Task: estimate the r2SCAN+rVV10 result for I4/mmm SrO2(001) on F-43m GaAs(100).
Answer: work of separation W_sep 0.90 J/m2, shortest interfacial contact distance 1.82 Å and interface dipole -1.34 eV

Q: What does r2SCAN with HSE06's opening give for a-SiO2/largely crystalline HfO2 with an oxide layer holding 10.9×10¹⁴ Sr cations per cm² (remark: a learned potential made the glass; this method failed its lab check)?
A: The calculated band gap E_g of the slab is 4.367 eV.